compound, space group, theory, interband contribution to ε2 at 3 eV, interband contribution to ε2 at 5 eV
ErFe4B, "P6/mmm, #191", DFT (r2SCAN), 14, 6.8